First-principles data

| compound | symmetry | case | functional | remark | result |
|---|---|---|---|---|---|
| strontium fluorotitanate | - | (110)-oriented film, thickness ≈ 9 Å, indices referred to the ordered cell, Cl substituted for the outermost F | DFT-HSE06 | - | calculated bandgap 1.82 eV |
| (010)-oriented Sc2SbBi surface | Pbcm, no. 57 | t_film = 10.8 Å | DFT (LDA) | doubtful: it includes the strain energy of another functional's geometry | surface formation energy 0.99 J/m² |